A neutral Ag vacancy (next to 2 Ag, 6 In and 2 Sn) in Ag3In5Sn (Cm) (27-atom cell, from the pure elements) was studied in MACE-MPA-0 (machine-learned potential), where its E_form equals 0.1 eV.

Experimentally, bulk Ni2YbB2C (I4/mmm) has a band gap of 0 eV (a metal, no gap). the (100) Ni2YbB2C surface (I4/mmm) (d_slab = 6.9 Å) was studied in hybrid DFT (HSE06), where its calculated E_gap equals 0.0 eV.

Within DFT-PBEsol, the (001) cotunnite PbCl2 surface (d_slab = 10.0 Å) is found to have a valence band maximum below the vacuum level of 7.1 eV.

Within r2SCAN+SOC, Cl incorporated on the S sublattice (next to 2 Nb and 1 W) in a sheet of WNbS2Te2 (1 out of 12) (remark: doubtful: the cells may differ in a second way, such as a distortion that only some of them made, so their differences needn't come from the stated change) is found to have a work function of 5.0 eV.